Calculated properties

crystal, space group, system, method, remark, result
tetragonal Fe3Co4Al, P4/mmm, "point defect Ga_{Al}, substitution level 1/4", r2SCAN, -, lattice parameter along the a axis 4.013 angstrom; c 5.683 angstrom; average of the 8 shortest interatomic distances from the doping site 2.482 angstrom; change in average atomic volume 0.065 %
tetragonal BaMgAg, I4/mmm, "(100) facet, 4.7 Å thick", HSE06, -, electronic DOS in a window of about ±0.2 eV centered on the Fermi energy 0.546 states/eV per atom
triclinic Ca2AlGeAs, P-1, -, r2SCAN, -, calculated highest occupied to lowest unoccupied eigenvalue gap 0.176 eV
Mg2NiBr6, C2/m, -, rVV10, doubtful, hole effective mass (harmonic mean over directions) 1.066 mₑ